Calculations on a bismuth-for-polonium substitution (Bi_Po) in Cs₂PoCl₂Br₄ (I4/mmm) (1/4 substitution) with HSE06 yield a lattice parameter a of 7.878 Å, a lattice constant c of 11.22 Å, an average bond length at the dopant site (6 nearest neighbors) of 2.710 Å and a ΔV_atom/V_atom of -0.294 %.
With MACE-MPA-0 (machine-learned potential), we obtain for PbBiSbO₆ (P312) a bulk modulus B of 80 GPa.
Calculations on a MnFe₂Ga(110) slab (Fm3̄m) (t_film = 6.0 Å) with PBEsol (remark: not the ground state) yield a magnetization M of 1.1 μB/atom.
With PBEsol, we obtain for a RbGeVCl₆(112̄0) slab (P312) (t_film = 6.5 Å) a max. atomic spin moment ms of 1.671 μB.